Computed values

crystal  space group  theory  remark  enthalpy of formation [eV atom⁻¹]
Ba2MgCu  R3m  hybrid DFT (HSE06)  doubtful: it includes the strain energy of another functional's geometry  -0.01
tetragonal La$_2$AuAl$_7$  P4mm, #99  vdW-DF-C09  -  -0.51
orthorhombic Cs$_2$Rb$_2$Br$_3$I  Cmmm, #65  DFT (r2SCAN)  -  -2.03
monoclinic NaGaGeSe$_2$S$_2$  C2, #5  DFT (r2SCAN)  -  -0.78
orthorhombic ordered AlAs$_{0.6}$Sb$_{0.4}$  Imm2, #44  PET-MAD-S 1.6 (machine-learned potential)  -  -0.45
orthorhombic SrMg$_2$Se$_3$  Immm, #71  PET-MAD-S 1.6 (machine-learned potential)  -  -1.71
tetragonal Au$_2$CuIn  I4/mmm, #139  r²SCAN+rVV10  -  -0.11
Na3AlAs2  Ibam  vdW-DF-C09  -  -0.54
monoclinic Hf$_2$SnSSe$_5$  Cm, #8  DFT-PBEsol  doubtful: it includes the strain energy of another functional's geometry  -0.96
tetragonal Tl$_4$GeBi$_2$S  I$\bar{4}$2m, #121  DFT-PBEsol  -  0.19
orthorhombic Sr$_2$CoIrIn$_4$  Amm2, #38  r²SCAN+rVV10  -  -0.33
Pb6HgSe3Te4  R3m  DFT (LDA)  doubtful: it includes the strain energy of another functional's geometry  -0.14
tetragonal Cs$_2$TeCl$_2$Br$_4$  I4/mmm, #139  PET-OMat-S (machine-learned potential)  -  -1.34
trigonal IrCu$_4$Al$_3$  P3m1, #156  MACE-MPA-0 (machine-learned potential)  -  -0.10
tetragonal CsLiO  P4/nmm, #129  RPA@r²SCAN  doubtful: it includes the strain energy of another functional's geometry  -1.56
cubic KLi$_3$TiS$_4$  P$\bar{4}$3m, #215  PET-MAD-S 1.6+D3(BJ) (machine-learned potential)  -  -1.60